DFT results

cubic MgAu(110)/monoclinic Y2SiO5(20-1) interface
functional: r2SCAN+rVV10
shortest interatomic distance across the interface: 1.99 angstrom
dipole-induced potential shift at the interface: 0.966 eV

monoclinic NbSb2(001)/orthorhombic BaTiO3(100) interface
functional: r2SCAN+rVV10
shortest interatomic distance across the interface: 2.02 angstrom
dipole-induced potential shift at the interface: -0.355 eV

hexagonal NbN(10-10)/monoclinic MgWO4(11-1) interface
functional: r2SCAN+rVV10
shortest interatomic distance across the interface: 2.05 angstrom
dipole-induced potential shift at the interface: -0.350 eV

Pm-3n Nb3Ge(110) on P-3m1 Ba3MgNb2O9(11-20)
functional: r2SCAN+rVV10
shortest interatomic distance across the interface: 2.07 angstrom
dipole-induced potential shift at the interface: 0.731 eV

cubic YPd3(111)/cubic Mg2Ge(111) interface
functional: r2SCAN+rVV10
shortest interatomic distance across the interface: 2.43 angstrom
dipole-induced potential shift at the interface: 1.28 eV

δ-Ni2Si(001)/SiO2(100) (I-42d) interface, coincidence cell 2
functional: r2SCAN+rVV10
shortest interatomic distance across the interface: 1.68 angstrom

B2 TbMg(110)/orthorhombic InS(100) interface
functional: r2SCAN+rVV10
shortest interatomic distance across the interface: 2.45 angstrom
dipole-induced potential shift at the interface: -1.77 eV

Im-3m Cr(110) on R-3m NaHF2(01-12)
functional: r2SCAN+rVV10
shortest interatomic distance across the interface: 2.22 angstrom
dipole-induced potential shift at the interface: 2.23 eV

hexagonal NdGa2(10-12)/cubic RbCaF3(100) interface
functional: r2SCAN+rVV10
shortest interatomic distance across the interface: 2.49 angstrom
dipole-induced potential shift at the interface: 2.26 eV

P63/mmc Mg(0001) on Fm-3m Mg2Sn(111)
functional: r2SCAN+rVV10
shortest interatomic distance across the interface: 2.98 angstrom
dipole-induced potential shift at the interface: 0.538 eV

tetragonal MoSi2(001)/rhombohedral KLaTe2(10-14) interface
functional: r2SCAN+rVV10
shortest interatomic distance across the interface: 2.63 angstrom
dipole-induced potential shift at the interface: 0.675 eV

α-Al(111)/tetragonal Li2CN2(101) interface
functional: r2SCAN+rVV10
shortest interatomic distance across the interface: 2.15 angstrom
dipole-induced potential shift at the interface: 2.13 eV